| crystal | system | functional | remark | net growth per cycle of rhodium at a deposition temperature of 200 °C [atoms/nm²] | net growth per cycle of rhodium at a deposition temperature of 300 °C [atoms/nm²] | net growth per cycle of rhodium at a deposition temperature of 400 °C [atoms/nm²] |
|---|---|---|---|---|---|---|
| thermal ALD of Rh on Rh(111) from [RhCl(PF3)2]2, then O3, then H2 | doses: 10 Pa for 2 s then 100 Pa for 10 s then 100 Pa for 10 s, with 5 s purges | a mean-field microkinetic model on optB88-vdW//rev-vdW-DF2 (worse than guessing on published processes) | this model missed its lab check; self-limited growth | 4.6 | 7.8 | 8.5 |